DFT-r2SCAN predicts that K<sub>2</sub>SrPa<sub>2</sub>O<sub>7</sub> (space group I4/mmm) has an energy above hull (E<sub>hull</sub>) of 49 meV/atom, a cohesive energy E<sub>c</sub> of 6.28 eV atom⁻¹, a mass density of 5.75 g/cm³ and a heat of formation with spin-orbit effects included of -3.282 eV atom⁻¹.